Within DFT (PBEsol), niobium atoms randomly occupying ruthenium lattice sites in hexagonal Ru in P6₃/mmc (N_defects/N_sites = 6.2/100) is found to have a d_min(Nb–Nb) of 2.79 angstrom, a d_min(Nb–Ru) of 2.57 angstrom and a d_min(Ru–Ru) of 2.57 angstrom.